Simulation summary

| formula | symmetry | functional | result |
|---|---|---|---|
| Mg-Ti-In compound MgTiIn | Pmmn | r2SCAN | EFG Vzz (Mg) -0.87 ×10²¹ V/m²; asymmetry parameter η of the Mg EFG tensor 0.36; magnitude of the Mg quadrupole coupling constant 4.18 MHz; Mg NQR frequency ν_NQR (highest line) 1.22 MHz; EFG Vzz (Ti) -2.38 ×10²¹ V/m²; asymmetry parameter η of the Ti EFG tensor 0.86 |
| Nb2V3Ru | R-3m | r2SCAN | EFG Vzz (Nb) -2.99 ×10²¹ V/m²; asymmetry parameter η of the Nb EFG tensor 0.00; magnitude of the Nb quadrupole coupling constant 23.1 MHz; Nb NQR frequency ν_NQR (highest line) 3.85 MHz; EFG Vzz (V) 1.32 ×10²¹ V/m²; asymmetry parameter η of the V EFG tensor 0.26 |
| Y-Cu-Zn compound YCu₃Zn₂ | P6/mmm | r2SCAN | EFG Vzz (Zn) -4.65 ×10²¹ V/m²; asymmetry parameter η of the Zn EFG tensor 0.00; magnitude of the Zn quadrupole coupling constant 13.7 MHz; Zn NQR frequency ν_NQR (highest line) 4.12 MHz |
| Y-Cr-Bi compound Y₆CrBi₂ | P-62m | r²SCAN+rVV10 | EFG Vzz (Cr) 2.98 ×10²¹ V/m²; asymmetry parameter η of the Cr EFG tensor 0.00; magnitude of the Cr quadrupole coupling constant 10.8 MHz; Cr NQR frequency ν_NQR (highest line) 5.41 MHz; EFG Vzz (Bi) 0.04 ×10²¹ V/m²; asymmetry parameter η of the Bi EFG tensor 0.00 |
| lead zirconium oxide PbZrO₃ | I4/mcm | r2SCAN | EFG Vzz (Pb) -15.3 ×10²¹ V/m²; asymmetry parameter η of the Pb EFG tensor 0.00; EFG Vzz (Zr) -0.142 ×10²¹ V/m²; asymmetry parameter η of the Zr EFG tensor 0.00; magnitude of the Zr quadrupole coupling constant 0.605 MHz; Zr NQR frequency ν_NQR (highest line) 0.181 MHz |
| scandium hafnium carbide ScHf₅C₆ | C2/m | r2SCAN | EFG Vzz (Sc) 0.11 ×10²¹ V/m²; asymmetry parameter η of the Sc EFG tensor 0.21; magnitude of the Sc quadrupole coupling constant 0.596 MHz; Sc NQR frequency ν_NQR (highest line) 0.127 MHz |
| ZnLi₂SiSe₄ | I-4 | r2SCAN | EFG Vzz (Zn) 0.00 ×10²¹ V/m²; EFG Vzz (Si) 0.22 ×10²¹ V/m²; asymmetry parameter η of the Si EFG tensor 0.00; EFG Vzz (Se) 27.4 ×10²¹ V/m²; asymmetry parameter η of the Se EFG tensor 0.60 |
| Ni-Ir-Pt compound NiIrPt₆ | I4/mmm | r2SCAN | EFG Vzz (Ni) 0.95 ×10²¹ V/m²; asymmetry parameter η of the Ni EFG tensor 0.00; magnitude of the Ni quadrupole coupling constant 3.74 MHz; Ni NQR frequency ν_NQR (highest line) 1.87 MHz |